DFT results

We ran r2SCAN+rVV10 on IrNiSe4 (C2/m) and found that its N(E) within ~0.2 eV of EF is 0.366 states/eV per atom.
When GeMo4Si2V(101) (I4/mcm) (10.8 Å thick film) is calculated with DFT-r2SCAN, the N(E) within ~0.2 eV of EF is 0.749 states/eV per atom.
When O3Pu2 (P-3m1) is calculated with DFT-PBEsol, the net magnetization is 2.00 Bohr magnetons per atom.
We ran DFT-PBEsol on TeTi(001) (Pnma) (10.0 Å thick film) and found that its work function φ is 3.99 eV.
We ran DFT-PBEsol on Rh3W(100) (I4/mmm) (5.7 Å thick film) and found that its specific surface energy is 3.22 J m⁻².
When AlCaIr2Zr(100) (I-4m2) (6.3 Å thick film) is calculated with r2SCAN+SOC, the work function φ is 3.71 eV.
When Al3GaInP5 (Cm) is calculated with DFT (LDA), the calculated maximum gap around the Fermi energy is 1.055 eV and the calculated energy separation between the highest filled and lowest empty states is 1.055 eV.
We ran DFT-PBEsol on a neutral vacant rubidium site in MnRbSe2 (I-4m2) (cell size N_atoms = 36) and found that its mean radial displacement of the defect's first coordination shell (positive outward) is 0.032 angstrom and its greatest distance moved by any host atom is 0.194 angstrom.